Calculated properties

gaseous Ni(CO)2(NH3), name: amminedicarbonylnickel
functional: binary-encounter-Bethe (BEB) theory on G0W0 levels//ωB97X-D3(BJ)
remark: not checked against measurements
total electron-impact ionization cross section at 8 eV: 0.212 Å²
total electron-impact ionization cross section at 10 eV: 0.885 Å²
total electron-impact ionization cross section at 12 eV: 1.51 Å²
total electron-impact ionization cross section at 15 eV: 2.41 Å²
total electron-impact ionization cross section at 20 eV: 4.87 Å²
total electron-impact ionization cross section at 30 eV: 8.88 Å²

wurtzite GaN in #186, (V_Ga–Cd_Ga) defect complex, N↑ − N↓ equivalent to 3 μB at q = -1 and 2 μB at q = -2
functional: DD-r2SCAN
remark: the spin is unsure; the pair isn't bound at some charges
transition level above valence band (-1/-2): 2.00 eV
transition level below conduction band (-1/-2): 1.69 eV

(101) surface of α-cristobalite SiO2 with 4.9 Q³ silanols per nm², reaction O-H* + Ti(C5Me5)(OMe)3 → O-Ti(OMe)3* + C5Me5H (first ligand exchange), in-plane supercell area of 1.63 nm²
functional: r2SCAN+rVV10
remark: this method missed its lab check on barriers
activation barrier (from the adsorbed state): 1.19 eV
transition-state energy (relative to the separated reactants): -0.15 eV
reverse barrier (from the adsorbed products): 0.69 eV

tetragonal P42/nmc ZrO2 in which N replaces 3.12% and F replaces 3.12% of the anions, relaxed lattice, Zr32O60N2F2 simulation cell
functional: r2SCAN+rVV10
remark: this method missed its lab check
energy relative to the polar Pca21 phase: 32.9 meV per formula unit

reaction HN(CH3)2* → N(CH3)2* + H* on Al-terminated γ-TiAl(110) precovered with 8.8 C per nm², in-plane cell area 1.37 nm²
functional: r2SCAN+rVV10//rev-vdW-DF2
remark: not checked against measurements; the surface itself rearranges; the layer rearranges into a lower form than its reference; an adsorbed state may be short-lived; the layer has a lower arrangement that the search missed; may include a further rebuilding of the surface; the layer is metastable; the slab's lower magnetic state isn't used
reaction energy (each species adsorbed separately): -0.99 eV

amorphous HfO2 on amorphous InGaZnO4, Hf atom (bonded to 6 O at 2.03 to 2.19 Å; 3.4 Å from the defect's centre; 0.1 Å into the amorphous InGaZnO4 from the interface) at an O vacancy with added H (charge +3; 2.7 Å into the amorphous HfO2 from the interface) in a stack
functional: r2SCAN ΔSCF on HSE06 geometries
remark: atoms' shifts narrowly missed their lab check; one small model of the interface; includes a wider rearrangement of the stack; atoms move off their sites; the passivant doesn't stay bonded at the defect; the frozen core made Hf's shifts 21% too large in test molecules; the band offset between the layers probably has the wrong sign
core-level Hf 4f binding-energy shift (relative to the mean line inside the amorphous HfO2 without the defect): 0.39 eV

unsupported 6-cation-layer (010) slab cleaved from ferroelectric o-ZrO2 (Pca21), gadolinium substituted for zirconium in the outermost cation layer, 2 Gd and 1 oxygen vacancy per 54 Å² (2×1) cell, bare surfaces, polar axis along c
functional: r2SCAN+rVV10
remark: not checked against measurements
mean effective coordination number of Gd: 5.0
mean bond length of Gd: 2.224 Å
mean Bader charge of Gd: 2.06 e
shortest distance from Gd to Gd: 3.58 Å
shortest distance from Gd to O vacancy: 2.10 Å
mean change in the bond vectors far from the dopants: 0.02 Å

clean θ-TaN(0001) slab terminated in Ta, ordered monolayer of the carboxylic acid C9H18O2 (R-COOH → RCOO* + ½ H2, R = octyl), molecules packed at 4.48 per nm², 1 to a cell
functional: optB88-vdW on rev-vdW-DF2 geometries
remark: not checked against measurements; noisy by about 0.05 eV
work function of the uncoated surface: 5.27 eV

amorphous phase of GeSe2, one HCl molecule, at one supercell's bottleneck, with a closest H–Se contact of 2.02 Å and its centre 1.99 Å from the nearest atom of the empty host
functional: transition-state theory on r2SCAN+rVV10
remark: not checked against measurements; a learned potential made the glass; may hold only below about 10^4 Pa; a lower path may be missing; uncertain by an order of magnitude or more; a real film may be far more permeable
log10 of the permeability in mol/(m s Pa) (that cell's, dilute gas, 25 °C): -24.2

luzonite Ga3AlAs4 in P-43m, O on As's site, an ordered alloy
functional: r2SCAN with HSE06 band edges
remark: this method missed its lab check on levels
zero phonon line (hole capture at charge -1): 0.96 eV
relaxation energy (hole capture at charge -1): 0.77 eV
mean phonon energy (hole capture at charge -1): 16 meV
lower bound on the Huang Rhys factor (hole capture at charge -1): 48.9
classical barrier to nonradiative capture (hole capture at charge -1): 0.01 eV

bare (0001) β-Si3N4, Xe atom (bonded to Si of the surface) of reacted XeF2 (split into Xe (on Si) and 2 × F (on Si)), coverage 0.67 × 10¹⁴ cm⁻²
functional: r2SCAN on r2SCAN+rVV10 geometries
remark: the surface is metastable, as it has a lower form; other products may be lower
Bader charge of Xe (ground state): 0.10 e

amorphous InGaZnO4 with 6.9 OH per nm², Hf atom (in C6H17HfN2O; bonded to O and 2 N, and to 3 O of the surface) of the adsorbed product of the step O-Hf(NEtMe)3* + H2O → O-Hf(NEtMe)2(OH)* + HNEtMe (earlier: Hf(NEtMe)4 binds at O-H and loses NEtMe as HNEtMe), coverage 0.86 per nm²
functional: r2SCAN+rVV10
remark: one small patch, and a learned potential made the glass; the surface is metastable, as it has a lower form; the product may have lower forms
bond length Hf-O: 1.94 Å
shortest bond length Hf-N: 2.04 Å
longest bond length Hf-N: 2.35 Å
shortest bond length Hf-O (to the surface): 2.13 Å
longest bond length Hf-O (to the surface): 2.25 Å
height above the adsorbate-free surface's top heavy atom: 0.5 Å

ordered ZnSe0.25S0.75 in #215, Ta_Zn center, ordered alloy
functional: DFT-r2SCAN
remark: the spin is unsure
local moment on the Ta atom (charge +1, in its PAW sphere): 1.29 μB
local moment on the Ta atom (charge 0, in its PAW sphere): 1.64 μB
local moment on the Ta atom (charge -1, in its PAW sphere): 1.23 μB

reaction Al(N(CH3)2)3* → Al(N(CH3)2)2* + N(CH3)2* on Al-terminated θ-CuAl2(001) precovered with 21.9 Cu per nm², in-plane cell area 1.83 nm²
functional: harmonic transition-state theory on optB88-vdW//rev-vdW-DF2
remark: the same calculation in rev-vdW-DF2 missed its lab check on clean surfaces' barriers; the surface itself rearranges; the layer has a lower arrangement that the search missed; the layer rearranges into a lower form than its reference; the layer is metastable; may be too fast, as any rise to the separated fragments isn't counted
log10 of the forward rate constant in s⁻¹ (200 °C): 5.1
log10 of the forward rate constant in s⁻¹ (300 °C): 6.5
log10 of the forward rate constant in s⁻¹ (400 °C): 7.5

wurtzite AlN, (S_N–Hf_Al) defect complex, charge 0, spin 1, about C3v symmetry, nucleus: S with 3 Al at 2.19 Å and 1 Hf at 2.40 Å, part of the defect, 2.4 Å from the atom with the most spin
functional: r2SCAN on HSE06 geometries
remark: the isotropic part lacks core polarization
isotropic ³³S hyperfine coupling a: -14.0 MHz
axial ³³S hyperfine coupling b (A∥ = a + 2b): -0.66 MHz

pair of neutral Tc and Re atoms in vacuum, lowest-energy spin-unrestricted solution found
functional: scalar-relativistic r2SCAN
expectation value of S² (0.35 Å apart): 2.01
expectation value of S² (0.4 Å apart): 0.78
expectation value of S² (0.45 Å apart): 6.01
expectation value of S² (0.5 Å apart): 6.00
expectation value of S² (0.6 Å apart): 6.00
expectation value of S² (0.7 Å apart): 6.00

fluorinated wurtzite ZnO(10-10) (F coverage 11.9 nm⁻²), surface O atom (bonded to 4 Zn; 1.6 Å below the adsorbate-free surface's top heavy atom) beside intact adsorbed EtSH, coverage 0.75 × 10¹⁴ cm⁻²
functional: r2SCAN ΔSCF on r2SCAN+rVV10 geometries
remark: its lab check passed, but had no case like this; the surface is metastable, as it has a lower form; a bond of the surface opens
core-level O 1s binding energy (from the vacuum level of the adsorbate-free surface, calibrated to one measured line): 537.25 eV
core-level O 1s binding-energy shift (relative to the substrate's own line): 0.08 eV
initial-state part of the O 1s shift (relative to the substrate's own line): -0.13 eV
final-state (screening) part of the O 1s shift (relative to the substrate's own line): 0.21 eV

the gas-phase ligand exchange Mo(CH3)3Cl2 + Al(CH3)3 → Mo(CH3)4Cl + Al(CH3)2Cl
functional: PBE0-D3(BJ)//ωB97X-D3(BJ)
remark: not checked against measurements; a lower saddle may exist
activation enthalpy at 298 K (from separated reactants, doublet path): -12.8 kJ/mol

bond scission of adsorbed Ni(CO)4 that gives Ni(CO)3* and CO* on the Al-terminated (100) surface of NiAl
functional: optB88-vdW//rev-vdW-DF2
remark: this method puts whole depositions too far uphill
reaction energy (each species adsorbed separately): -1.03 eV

breaking of the Si-O bond in a cluster model of SiGe, SiH(GeH3)2-OH, on reaction with F⁻ in the aqueous phase, with 3 extra explicit water molecules and 1 M etchant, via an associative route
functional: LC-ωPBE-D3(BJ)/SMD//B3LYP-D4
remark: this method missed its lab check; the change with temperature is unreliable; rough, as its top isn't a saddle
log10 of the Eyring rate per bond in s⁻¹ (80 °C, 1 mol/L of etchant): -3.0

HCOOH* → HCOO* + H* on Ru(10-15) with 1.2 nm⁻² of preadsorbed 1,3-cyclohexadiene, 1.69 nm² cell, chd: 1,3-cyclohexadiene
functional: rev-vdW-DF2
remark: this method missed its lab check on clean surfaces' barriers; the clean surface's cell may differ in width
energy of the transition state less that on the clean surface, both relative to the gas: 0.03 eV

clean CoSi2(111) with the surface stacking sequence Si/Co/Si, W atom (in Cl5W; bonded to 5 Cl, and to Co and Si of the surface) of reacted WCl6 (split into Cl5W (on Co and Si) and Cl (on Si)), coverage 0.91 × 10¹⁴ cm⁻²
functional: r2SCAN+rVV10
remark: other products may be lower
shortest bond length W-Cl: 2.27 Å
longest bond length W-Cl: 2.57 Å
bond length W-Co (to the surface): 2.41 Å
bond length W-Si (to the surface): 2.97 Å
height above the adsorbate-free surface's top heavy atom: 2.1 Å

Mo at the Σ9 (114)[1-10] symmetric tilt grain boundary in bcc W, substituting for W, 1.17 solute atoms per nm²
functional: LAK + Landauer transport
remark: the same calculation in r2SCAN missed its lab check on pure metals' clean boundaries; may not be converged
specific resistance added to the clean boundary's: 0 fΩ m²
specific resistance: 1.55 fΩ m²
mean electron reflection probability: 54.2 %
Landauer conductance per area: 0.3505 ×10¹⁵ S/m²

bare (111)B face of InAs reconstructed with 2×2 periodicity, reaction GaCl3(g) → GaCl2* + Cl* (dissociative adsorption) at two atoms of one trimer (bare As and bare As), A = 1.92 nm² per surface cell
functional: r2SCAN+rVV10
remark: this method missed its lab check on barriers
activation barrier (from the adsorbed state): 1.41 eV
transition-state energy (relative to the separated reactants): 0.38 eV
reverse barrier: 0.83 eV

TS2 for the aqueous ClO⁻ oxidation of the Ge-Si bond in the Ge(OH)3-SiH3 cluster model of SiGe, 3 further explicit waters, etchant at 1 mol/L, multistep oxidation; at this point: Ge-O forms, Ge-Si breaks and O-Cl breaks
functional: B3LYP-D4/C-PCM
Ge-Si distance (bond to the leaving group): 2.403 Å
magnitude of the imaginary frequency: 74 cm-1
Ge-O distance (forming bond): 2.778 Å
angle between the forming bond and the bond to the leaving group: 48 degrees

amorphous In-Ga-O with In:Ga = 3:1, O vacancy holding one H (charge 0; as H on metal; the missing O was bonded to 2 In and 1 Ga; nearest metals In at 2.0 Å, Ga at 2.2 Å, Ga at 2.9 Å, In at 3.3 Å and In at 3.6 Å)
functional: HSE06 on r2SCAN geometries
remark: not checked against measurements; a learned potential made the glass; it may ionize in a larger cell; this form is never the stable one in HSE06
standard deviation of the whole ESR pattern from In, Ga and H hyperfine splittings: 718.5 mT
standard deviation of the whole ESR pattern from In, Ga and H hyperfine splittings (without the nucleus that adds most): 38.7 mT
participation ratio of the spin (as a share of a cell of about 180 atoms): 0.025

α-Al2O3 in #167, (F_O–Ca_Al) defect complex, charge -2, atom: Al with 1 F at 1.79 Å and 5 O at 1.89 to 2.02 Å, 1.8 Å from the defect
functional: HSE06 ΔSCF on r2SCAN geometries
remark: such values missed their lab check, which had only other elements
core-level Al 2p binding-energy shift (relative to the perfect crystal): -1.07 eV

interstitial O atom in the vicinity of the a-HfO2/a-In2O3 interface, 0.3 Å from interface 2 in a-HfO2, coordinated by 1 Hf and 2 O in the +2 charge state and by 3 Hf in the -2 charge state
functional: DFT-r2SCAN
remark: one site in one model; includes a wider rearrangement of the stack; not converged with the cell's size; its depth differs with its charge; the same calculation in HSE06 missed its lab check
effective correlation energy U (charge -1): -0.34 eV

an O vacancy with added NH near the interface of orthorhombic Hf0.5Zr0.5O2(100) on amorphous SiO2, 0.3 Å into the orthorhombic Hf0.5Zr0.5O2 from interface 1
functional: DFT-HSE06
remark: one site in one model; the passivant doesn't stay bonded at the defect; its depth differs with its charge; this method missed its lab check
isotropic N-14 hyperfine coupling of the atom with the most spin (charge state +5): 15.1 MHz

ordered Ga0.125Al0.875N in #8, Pt_i center, ordered alloy
functional: DFT-HSE06
remark: a lower state may be missing; spin-orbit coupling matters here, and is left out; less sure for a partly filled d or f shell; the host's gap may be too narrow; this method missed its lab check
transition level above valence band (+4/+3): 0.54 eV
transition level below conduction band (+4/+3): 4.69 eV

Si(100)-2×1 with both atoms of every dimer capped by a single H, reaction Si-H* + NiCp2 → Si-Ni(C5H5)* + CpH (ligand exchange on a hydrogen-ended surface), A = 1.18 nm² per surface cell
functional: HSE06-D3(BJ)//r2SCAN+rVV10
remark: not checked against measurements; includes a rearrangement after desorption
desorption energy of the gaseous product: -0.03 eV

gaseous GaH2(NEtMe), name: (ethylmethylamido)dihydridogallium
functional: binary-encounter-Bethe (BEB) theory on Hartree-Fock orbitals with an ωB97M-V threshold
remark: this method missed its lab check
peak total electron-impact ionization cross section: 14.1 Å²